Simulation summary

O₃VY [Pnma] / HSE06 hybrid DFT / E_form -3.30 eV per atom
As₂OS₂ [P1] / SevenNet-0+D3(BJ) (machine-learned potential) / E_form -0.50 eV per atom
BaISbSr [R3m] / MS1 (remark: doubtful: it includes the strain energy of another functional's geometry) / E_form -1.50 eV per atom
HfTiMo2N4 [C2/m] / r2SCAN+rVV10 / E_form -1.11 eV per atom
AgCu₄ [P4/nmm] / DFT (PBEsol) / E_form 0.05 eV per atom
HfMgO₃ [R3̄] / HSE06 hybrid DFT / E_form -3.25 eV per atom
Bi₂MgN₈Sb₂Zn₃ [P1] / DFT-LDA (remark: doubtful: it includes the strain energy of another functional's geometry) / E_form -0.10 eV per atom
Ta2Mo4C5 [P1] / r2SCAN+rVV10 / E_form -0.28 eV per atom
Hf₄N₄TiV [Cm] / BEEF-vdW / E_form -1.36 eV per atom
BaCdTiSe4 [P21/m] / DFT-LDA (remark: doubtful: it includes the strain energy of another functional's geometry) / E_form -1.12 eV per atom
Cu₂₁Ge₂Si [Immm] / DFT (PBEsol) / E_form -0.03 eV per atom
As₃Ga₃Sc₁₀ [P6̄2m] / r2SCAN-L (remark: doubtful: it includes the strain energy of another functional's geometry) / E_form -0.88 eV per atom